rutile TiO2 with 1 Al for Ti and 1 Ta for Ti in 16 formula units, lowest arrangement found, stress-free, space group Fmmm by r2SCAN+rVV10 (remark: not checked against measurements) => average Ti bond length 1.953 Å, shortest Ti–ligand distance 1.896 Å, effective coordination number (ECN) of titanium 5.9, max. Ti displacement from ideal site 0.10 Å, average Ta bond length 1.979 Å, shortest Ta–ligand distance 1.971 Å
anatase TiO2 supercell of 8 formula units with 2 Ti replaced by La and 2 H added interstitially, lowest-energy configuration in the search, zero-stress geometry, symmetry P-1 by r2SCAN+rVV10 (remark: not checked against measurements; the anatase cell is partly reconstructed) => average Ti bond length 1.901 Å, effective coordination number (ECN) of titanium 4.9, average La bond length 2.450 Å, effective coordination number (ECN) of lanthanum 6.8, average H bond length 0.973 Å, effective coordination number (ECN) of hydrogen 1
rutile TiO2, (100) film strained 50% of the way to the lattice of RhO2, space group Pnn2 by r2SCAN+rVV10 (remark: not checked against measurements) => average Ti bond length 1.959 Å, shortest Ti–ligand distance 1.925 Å, effective coordination number (ECN) of titanium 5.9, max. Ti displacement from ideal site 0.05 Å, max. O displacement from ideal site 0.01 Å
rutile TiO2, (101) film clamped to the lattice of SnO2, space group Pc by r2SCAN+rVV10 (remark: not checked against measurements) => average Ti bond length 1.949 Å, shortest Ti–ligand distance 1.865 Å, effective coordination number (ECN) of titanium 5.3, max. Ti displacement from ideal site 0.17 Å, max. O displacement from ideal site 0.04 Å